Within hybrid DFT (HSE06), FeAuNi (I4mm) is found to have a shear sound speed (polycrystalline) of 2.022 km s⁻¹ and a Debye characteristic temperature from elastic data of 278.8 K. monoclinic Hg3Zn3Se3STe2 (Cm) was studied in Stillinger-Weber (force field), where its shear sound speed (polycrystalline) equals 1.856 km s⁻¹ and its Debye characteristic temperature from elastic data equals 207.4 K. Within hybrid DFT (HSE06), monoclinic CsK2TlCl4 (P2/m) is found to have a shear sound speed (polycrystalline) of 1.559 km s⁻¹ and a Debye characteristic temperature from elastic data of 157.7 K. Within hybrid DFT (HSE06), tetragonal MoRhAl (I4mm) is found to have a shear sound speed (polycrystalline) of 3.812 km s⁻¹ and a Debye characteristic temperature from elastic data of 524.0 K.